Calculated properties

| Crystal | Symmetry | Method | Result |
|---|---|---|---|
| half-Heusler LiMgSb | F-43m | r2SCAN | mh* along the heaviest direction 0.48 mₑ; energy separation to the next band at the valence band maximum 0.00 eV; minimum energy separation to the next conduction band for states near the CBM 0.91 eV; minimum splitting between the top two valence bands near the VBM 0.00 eV; r2SCAN-calculated heaviest directional mass among electrons and holes 0.48 mₑ |
| orthorhombic Zn₂GaO₂(BO₃) | Pbam | r2SCAN | mh* along the heaviest direction 4.50 mₑ; energy separation to the next band at the valence band maximum 0.39 eV; minimum energy separation to the next conduction band for states near the CBM 1.31 eV; minimum splitting between the top two valence bands near the VBM 0.13 eV; energy separation between the CBM and the opposite-spin conduction band edge 0.00 eV; absolute VBM offset between spin channels 0.00 eV |